ordered In₀.₂₅Ga₀.₂₅Al₀.₅Sb in P1, ordering with P1 symmetry, 58% of pairs unlike by PBEsol (remark: doubtful: the gap is so narrow that the bands may be inverted) => hole effective mass mh* harmonically averaged over directions 0.055 m_e